DFT results

At the r2SCAN level, NaBiHf2O6 (C2/m) shows a magnetic moment per atom of 0.00 μ_B/atom.

According to PBE, La2MgFeO6 (P2_1/c, monoclinic) has a magnetic moment per atom of 0.40 μ_B/atom.

At the r2SCANh level, TlCl (Fm-3m, cubic) shows a formation energy per atom of -1.18 eV per atom. Experiment gives TlCl (Pm-3m) a formation enthalpy of -204.1 kJ/mol (298 K).

According to r2SCAN, K3VS4 (I-43m, cubic) has a calculated E_gap of 1.76 eV.

At the r2SCAN+rVV10 level, As2O3 (Fdd2, orthorhombic) shows a crystallographic density Dx of 4.03 g/cm³ and an atomisation energy per atom of 4.18 eV per atom. Measurements on As2O3 (cubic, Fd-3m) find a density of 3.87 g/cm³. Measurements on As2O3 (phase not stated) find a cohesive energy of 4.16 eV per atom (heats of formation).

According to r2SCAN, LiAl(SO4)2 (P-4, tetragonal) has a magnetic moment per atom of 0.00 μ_B/atom.

At the r2SCAN level, TbZrNiSb4 (Pmm2, orthorhombic) (remark: 4f levels left out) shows a calculated E_gap of 0.00 eV.

According to r2SCAN, TlYSe2 (R-3m, rhombohedral) has a crystallographic density Dx of 6.40 g/cm³, an energy above the lowest-energy combination of other phases of 11 meV/atom and an atomisation energy per atom of 4.42 eV per atom. As measured, TlYSe2 (monoclinic) has a density of 6.34 g/cm³ (X-ray).